Simulation summary

Crystal; Space group; Functional; Remark; Calculated band gap [eV]; observed
rhombohedral GaZnCaAs2; R-3m; HSE06 hybrid DFT; -; 0.6; -
SrAl4O7; C2/c; HSE06 hybrid DFT; -; 5.5; SrAl4O7 (C2/c): optical gap = 5.11 eV (powder, doped with 15% Dy3+, combustion synthesis, UV absorption)
Li2BeGeS4; I-42m; r2SCAN meta-GGA; -; 2.3; -
monoclinic Cd2Te3O8; C2/c; HSE06 hybrid DFT; -; 4.7; -
LaPa7O19; R3m; HSE06 hybrid DFT; -; 3.4; -
triclinic Al9Mg5YC10; P1; r2SCANh; -; 2.4; -
trigonal ordered Mg0.75Cd0.25Po; P-3m1; r2SCAN+rVV10; without spin-orbit coupling; 0.4; -
tetragonal In2GeS; I-42d; HSE06+D3; -; 0.8; -